a Ga dangling bond (backed by two As and one O) with added Cl near the interface of Al2O3 on cation-terminated In0.5Ga0.5As(001), 0.3 Å into the In0.5Ga0.5As from interface 2, the lower cation-terminated (001) face of In0.5Ga0.5As against Al2O3 | TASK (remark: one site in one model; shallow levels aren't counted; a lower structure may be missing; the passivant also bonds to other atoms) | stable charge state q for EF anywhere in the In0.5Ga0.5As band gap: 0.00 e